We ran r²SCAN+rVV10 on HgRb2Cl4 (P4/mmm, #123) and found that its density is 3.66 g/cm3, its ΔE vs. competing phases is 75 meV per atom and its atomization energy per atom is 2.73 eV atom⁻¹.